Computed values

Ba2CuN2 in I4/mmm / r2SCAN with spin–orbit coupling / barium orbital moment m_orb for S ∥ c 0.001 μ_B / m_L(Ba) with spins along the a direction 0.002 μ_B
orthorhombic YMnIr in Imma, #74 / r2SCAN with spin–orbit coupling / orbital magnetic moment of manganese with spins along the b axis 0.017 μ_B / manganese orbital moment m_orb for S ∥ c 0.015 μ_B
tetragonal V2CoIr9 in P4/mmm, #123 / r2SCAN with spin–orbit coupling / cobalt orbital moment m_orb for S ∥ c 0.098 μ_B
YMnFeP2 in I-4m2 / r2SCAN with spin–orbit coupling / m_orb(Mn) for M ∥ [110] 0.023 μ_B / m_orb(Fe) for M ∥ [110] 0.049 μ_B / manganese orbital moment m_orb for S ∥ c 0.020 μ_B / iron orbital moment m_orb for S ∥ c 0.046 μ_B
tetragonal Fe2VGa in P4/mmm, #123 / r2SCAN with spin–orbit coupling / iron orbital moment m_orb for S ∥ c 0.044 μ_B / m_L(Fe) with spins along the a direction 0.043 μ_B
monoclinic GaAl2CrS6 in C2/c, #15 / r2SCAN with spin–orbit coupling / Cr orbital moment for magnetization along [−0.27 0 1] -0.017 μ_B / orbital magnetic moment of chromium with spins along the b axis -0.018 μ_B
Mg3MnPd12 in P4/mmm / r2SCAN with spin–orbit coupling / manganese orbital moment m_orb for S ∥ c 0.014 μ_B / m_L(Mn) with spins along the a direction 0.014 μ_B
trigonal BiMgRuO6 in P-31c, #163 / r2SCAN with spin–orbit coupling / Ru orbital moment for magnetization along [0.14 0 1] -0.016 μ_B / O orbital moment for magnetization along [0.14 0 1] 0.002 μ_B / m_orb(Ru) for M ∥ [120] -0.011 μ_B / m_orb(O) for M ∥ [120] 0.002 μ_B
MnGe2Br6 in C2/m / r2SCAN with spin–orbit coupling / orbital magnetic moment of manganese with spins along the b axis 0.014 μ_B / Mn orbital moment for magnetization along [1 0 0.15] 0.015 μ_B
rhombohedral La2HfFe9 in R-3m, #166 / r2SCAN with spin–orbit coupling / hafnium orbital moment m_orb for S ∥ c -0.053 μ_B / m_L(La) with spins along the a direction -0.016 μ_B / m_L(Hf) with spins along the a direction -0.061 μ_B
trigonal FeIrBr6 in P-31c, #163 / r2SCAN with spin–orbit coupling / bromine orbital moment m_orb for S ∥ c 0.010 μ_B / m_orb(Br) for M ∥ [1 −1 0] 0.009 μ_B
orthorhombic FeNi3 in Pmmn, #59 / r2SCAN with spin–orbit coupling / m_L(Fe) with spins along the a direction 0.056 μ_B / iron orbital moment m_orb for S ∥ c 0.054 μ_B
Ti2FePt in P4/mmm / r2SCAN with spin–orbit coupling / iron orbital moment m_orb for S ∥ c 0.031 μ_B / m_L(Fe) with spins along the a direction 0.036 μ_B
MnPt2Zn in Pmmm / r2SCAN with spin–orbit coupling / manganese orbital moment m_orb for S ∥ c 0.031 μ_B / orbital magnetic moment of manganese with spins along the b axis 0.032 μ_B
rhombohedral HgMnSe2 in R-3m, #166 / r2SCAN with spin–orbit coupling / manganese orbital moment m_orb for S ∥ c 0.030 μ_B / selenium orbital moment m_orb for S ∥ c 0.018 μ_B / m_L(Mn) with spins along the a direction 0.027 μ_B / m_L(Se) with spins along the a direction 0.015 μ_B
Ni4PdPt4 in I4/mmm / r2SCAN with spin–orbit coupling / nickel orbital moment m_orb for S ∥ c 0.033 μ_B / palladium orbital moment m_orb for S ∥ c 0.014 μ_B / platinum orbital moment m_orb for S ∥ c 0.054 μ_B / m_L(Ni) with spins along the a direction 0.040 μ_B / m_L(Pd) with spins along the a direction 0.006 μ_B